Simulation summary

Compound & Case & Theory & Remark & Result \\
\hline
reaction Pt(MeCp)* + O* → Pt* + cyclo[C(CH3)(O)CHCHCHCH]* on Pt(111) & - & RPBE//rev-vdW-DF2 & this method puts whole depositions too far uphill & reaction energy with each species adsorbed separately 0.94 eV \\
clean AlN(000-1)-2×2 with Al adatoms & reaction CBr4(g) → CBr3* + Br* (dissociative adsorption; CBr3 goes to the Al adatom and Br to the N rest atom) at an adatom and the nearest rest atom (bare Al and bare N), 1.00 nm² cell & RPBE//r2SCAN+rVV10 & not checked against measurements & energy of reaction, from isolated reactants to product -1.52 eV \\
amorphous Si40O70 (SiOₓ, x = 1.75) & reaction Si-Si + H2 → Si-H + H-Si of one molecule with one Si-Si bond, at one 2.35 Å bond picked as typical, with the attacked Si bonded to 3 O and 1 Si, and the leaving Si to 3 O and 1 Si at angles of 105°, 112° and 116° to the bond & rev-vdW-DF2 on r2SCAN+rVV10 geometries & the same calculation in r2SCAN+rVV10 missed its lab check on reaction energies; the glass is a bond-switching model & energy of the product minus that of the free molecule plus the empty glass 0.28 eV \\
non-crystalline Ta3N5 & reaction Ta-N + CH3OH → Ta-OCH3 + H-N of one molecule with one Ta-N bond, at one 1.98 Å bond picked for a low transition state, with the attacked Ta bonded to 5 N, and the leaving N to 3 Ta at angles of 95° and 159° to the bond & r2SCAN on r2SCAN+rVV10 geometries & the same calculation in r2SCAN+rVV10 missed its lab check on reaction energies; a learned potential made the glass; the search is unsure in glasses with a metal; the attacked bond doesn't fully break & energy of the product minus that of the free molecule plus the empty glass 1.12 eV \\
surface step CHCCCHO* + O* → CHCCCO* + OH* on the (100) face of iridium & - & r2SCAN+rVV10//rev-vdW-DF2 & not checked against measurements & reaction energy with each species adsorbed separately -0.12 eV \\
ZnF2(110) & ligand transfer F* + BBr3 → Br* + BFBr2, which hands Br to a top Zn atom (originally bonded to 5 F), 1.65 nm² cell & r2SCAN+rVV10 & not checked against measurements; the product has a lower form & reaction energy at infinite separation of both reactants and products -0.62 eV; E_des(product) 0.66 eV \\
the reaction (Cp)* → cyclo[CCHCHCHCH]* + H* on Si-terminated Mo5Si3(110) & - & RPBE//rev-vdW-DF2 & not checked against measurements & reaction energy with each species adsorbed separately -0.31 eV \\
otherwise unpassivated Ge(001)-(2×1) & reaction SiCl3* → SiCl2* + Cl* (decomposition of an adsorbed fragment; the group's Cl moves to a surface Ge atom that is bonded to its site, and its Si atom bonds to a surface Ge atom that is bonded to its site) at neighbouring atoms of two dimers in one row (Ge-SiCl3 and Ge-Cl), 2.56 nm² cell & rev-vdW-DF2//r2SCAN+rVV10 & not checked against measurements; a state with two lone dangling bonds may have a lower, spin-polarized form & reaction energy, E(products) − E(reactants) 0.56 eV \\
reaction (EtCp)* → cyclo[C(CHCH3)CHCHCHCH]* + H* on Al-terminated NiAl(100) & - & optB88-vdW//rev-vdW-DF2 & not checked against measurements & reaction energy with each species adsorbed separately -0.29 eV \\
amorphous Si2N2O terminated with 1.7 NH2, 3.4 OH and 3.4 NH groups per nm² & etch step (*N)(*O)2Si(NH2) + HF(g) → (*N)(*O)2SiF + NH3(g) (HF replacing NH2), at the Si that starts bonded to O at 1.63, O at 1.64, N at 1.71 and N at 1.72 Å, whose 1.71 Å bond breaks, 1.18 nm² cell & RPBE//r2SCAN+rVV10 & not checked against measurements; its edge-sharing tetrahedra may be unusually reactive; one patch of a glass that a learned potential made; one site of one small amorphous model; the surface is metastable, as it has a lower form & energy of reaction for infinitely separated reactants and products -0.94 eV; ΔE_rxn from isolated reactants to adsorbed products (before desorption) -1.18 eV; E_des of the gaseous product 0.24 eV \\
adsorbate-free m-ZrO2(-111) & etch step *OH + *OH → *O + H2O(g) (H2O forming from OH and a neighbouring OH; once the site has reacted with 2 HF), 1.33 nm² cell & RPBE//r2SCAN+rVV10 & not checked against measurements; the initial surface may have a lower form & energy change of reaction through to fully separated products 1.83 eV; reaction energy with the adsorbed products as the final state 0.91 eV \\
I transfer to the surface (SiH2I2* → SiH2I* + I*) on the Si-terminated NiSi2(111) slab with a preadsorbed Ni layer of 15.6 atoms nm⁻² & 1.15 nm² cell & rev-vdW-DF2 & not checked against measurements; an adsorbed state may be short-lived; it may split as it lands & reaction energy with each species adsorbed separately -0.73 eV \\
CHCHCCC* dissociating to CHCHC* + C2* on Al/Cu-terminated η2 CuAl(001) in the b < c < a axis convention & - & optB88-vdW//rev-vdW-DF2 & not checked against measurements & reaction energy with each species adsorbed separately 0.93 eV \\
HCOOH* → COOH* + H* on Mo(110) precovered with 5.3 I/nm² & 1.12 nm² cell & r2SCAN+rVV10//rev-vdW-DF2 & not checked against measurements & reaction energy with each species adsorbed separately -0.56 eV \\
mono-F-terminated Si(100)-(2×1) (one F bonded to each dimer atom) & etch step Br(g) → Br (on its neighbour Si), with the surface's Si-Si parted (the first reaction of Br• near the Si-Si dimer bond of (*Si)2(*SiF)SiF), 1.18 nm² cell & HSE06-D3(BJ)//r2SCAN+rVV10 & not checked against measurements; the path was followed in a higher electronic state; without the halogen atom's spin-orbit coupling & reaction energy referenced to the separated reactants -1.24 eV \\
fluorinated α-phase Al2O3(0001) with 15.3 F per square nanometre & ligand transfer F* + Al(C2H5)3 → C2H5* + AlF(C2H5)2, which hands C2H5 to a top Al atom (originally bonded to 3 O and 3 F), 1.37 nm² cell & rev-vdW-DF2//r2SCAN+rVV10 & not checked against measurements; a surface atom is also pulled from its site & energy of reaction from the isolated reactants to the adsorbed products, without desorption 0.12 eV \\